DFT results

Task: estimate the HSE06 result for OsKBr6 (R-3m, rhombohedral) (under 1 GPa).
Answer: magnetization M 0.38 μ_B/atom